{"formula": "BaOsCl6", "sg": "R-3m", "xc": "r2SCAN+rVV10", "formation energy per atom [eV atom⁻¹]": -1.54}
{"formula": "CaPbMnBr6", "sg": "P-31c", "xc": "r2SCAN+U+rVV10", "VBM-referenced center of mass of the occupied Br 4p partial DOS [eV]": -1.76}
{"formula": "inverse perovskite La3InO", "xc": "r2SCAN+rVV10", "real part ε_1 of the complex permittivity for 633 nm light": -8.5, "Im(ε) at 633 nm": 19}
{"formula": "BaMg9Pt2", "sg": "I41/amd", "xc": "r2SCAN", "unscreened Drude ħω_p [eV]": 3.07, "smallest principal Drude plasma energy ħω_p [eV]": 2.88, "lowest volume plasmon energy E_p [eV]": 10.47, "plasmonic quality factor −ε_1/ε_2 at 633 nm": 0.89, "fraction of incident sunlight absorbed by an opaque specimen [%]": 29, "daylight transmittance of a 10 nm film [%]": 31}
{"formula": "Am2Ti3O8", "sg": "C2/m", "xc": "r2SCAN+U", "maximum ρλ over the transport axes [×10⁻¹⁶ Ω m²]": 768, "charge-current spin polarization P_j [%]": 100}
{"formula": "C7H14ClNO2", "sg": "P21/m", "xc": "r2SCAN+rVV10", "electron m* (∥ b) [mₑ]": 5.1}
{"formula": "Hf5Fe4Pt", "sg": "P4/mmm", "xc": "r2SCAN", "remark": "metallic, and in good metals electrons carry most of the heat", "K/G": 2.25, "P-wave velocity V_P [km s⁻¹]": 4.35, "transverse sound velocity [km s⁻¹]": 2.30, "v_m [km s⁻¹]": 2.57, "Debye temperature θ_D [K]": 302, "κ_L,min [W/(m·K)]": 0.78}
{"formula": "C14H32Gd2O28", "sg": "P-1", "xc": "r2SCAN+rVV10 shifted to the HSE06 gap", "refractive index at 589 nm in a direction 46° from the a axis": 1.59, "refractive index at 589 nm in a direction 45° from the a axis": 1.60, "589 nm refractive index for polarization 48° off the c-axis": 1.64}
{"formula": "Ba2MnZrS5", "sg": "Cmc21", "xc": "r2SCAN+rVV10", "Ba 5p orbital occupancy per atom": 6.0, "VBM-referenced center of mass of the occupied Ba 5p partial DOS [eV]": -12.15, "Mn 3d orbital occupancy per atom": 5.3, "VBM-referenced center of mass of the occupied Mn 3d partial DOS [eV]": -2.17, "Zr 4d orbital occupancy per atom": 2.6, "S 3p orbital occupancy per atom": 5.1}
{"formula": "C6H6CeNO8S", "sg": "P-1", "xc": "r2SCAN+rVV10", "energy separation between the spin-up and spin-down valence band maxima [eV]": 2.64, "energy separation between the spin-up and spin-down conduction band minima [eV]": 0.01}
{"formula": "Cr3RhN", "sg": "Pm-3m", "xc": "r2SCAN", "electric field gradient V_zz at N [×10²¹ V/m²]": -0.21, "quadrupole asymmetry parameter for nitrogen": 0.00, "N quadrupolar coupling magnitude [MHz]": 0.104, "N NQR frequency ν_NQR (highest line) [MHz]": 0.078}
{"formula": "LiTlRu2O8", "sg": "R-3", "xc": "HSE06", "calculated VBM–CBM gap [eV]": 1.05}
{"formula": "C17H12FN3OS2", "sg": "P-1", "xc": "r2SCAN+rVV10 shifted to the HSE06 gap", "long-wavelength limit of the optical refractive index n_∞": 1.88, "electronic contribution to the dielectric constant": 3.54, "589 nm refractive index": 1.95, "Δn(λ → ∞)": 0.286, "birefringence Δn at 589 nm": 0.348, "Abbe number (ν_d)": 17}
{"formula": "Ba4SnSb", "sg": "I41/amd", "xc": "r2SCAN", "remark": "metallic, and in good metals electrons carry most of the heat", "K/G": 2.21, "P-wave velocity V_P [km s⁻¹]": 2.87, "transverse sound velocity [km s⁻¹]": 1.53, "v_m [km s⁻¹]": 1.71, "Debye temperature θ_D [K]": 139, "κ_L,min [W/(m·K)]": 0.25}
{"formula": "Au7Zn", "sg": "Fm-3m", "xc": "r2SCAN", "N(E_F) [per eV per atom]": 0.30}
{"formula": "C12H23Al2NO", "sg": "P-1", "xc": "r2SCAN+rVV10", "energy separation between the two highest valence bands [eV]": 0.02}